First-principles data

Crystal  Symmetry  Case  Theory  Result
Mg2Ge  P4/nmm  -  DFT-r2SCAN  unit cell dimension a 4.200 Å; length of lattice vector c 6.918 Å
Sr3In8Sn3  C2/m  -  DFT-PBEsol  unit cell dimension a 14.97 Å; unit cell dimension b 11.16 Å; length of lattice vector c 4.982 Å
Al6PAsSb4  P1  Si substituting for P, 1 in 4  DFT-r2SCAN  unit cell dimension a 4.215 Å; unit cell dimension b 8.473 Å; length of lattice vector c 9.464 Å; average distance from the impurity site to the 4 nearest atoms 2.454 Å; relative variation of the volume per atom 0.441 %
SrFe2P4  I4/mmm  Zn substituting for Fe, 1 in 8  DFT-r2SCAN  unit cell dimension a 6.690 Å; length of lattice vector c 5.374 Å; average distance from the impurity site to the 4 nearest atoms 2.341 Å; relative variation of the volume per atom 3.710 %
Co2AlGe  P4/mmm  -  DFT-r2SCAN  unit cell dimension a 3.818 Å; length of lattice vector c 3.136 Å
ordered GaP0.75Sb0.25  Amm2  -  DFT-r2SCAN  unit cell dimension a 3.973 Å; unit cell dimension b 7.966 Å; length of lattice vector c 11.26 Å
TiTa2Nb5C4  P3m1  substitutional W impurity at the Ti site, 1 out of 4  DFT-r2SCAN  unit cell dimension a 3.114 Å; length of lattice vector c 19.82 Å; average distance from the impurity site to the 3 nearest atoms 2.121 Å; relative variation of the volume per atom -0.222 %
Zr4AuIn3  P4/mmm  substitutional Na impurity at the Zr site (next to 8 In and 4 Zr), 1 out of 16  DFT-r2SCAN  unit cell dimension a 3.153 Å; length of lattice vector c 17.20 Å; average distance from the impurity site to the 12 nearest atoms 3.144 Å; relative variation of the volume per atom 0.269 %